Computed values

An ordered substitutional alloy with Sn occupying 1/16 of the W sites in W in Im3̄m (charge-neutral W₁₅Sn cell with Pm-3m symmetry) was studied in RPBE, where its average lattice parameter a referred to the host unit cell equals 3.211 Å.
Within PBEsol, an ordered substitutional alloy with Se occupying 1/16 of the Mo sites in Mo in Im3̄m (charge-neutral Mo₁₅Se cell with Pm-3m symmetry) is found to have an average lattice parameter a referred to the host unit cell of 3.129 Å.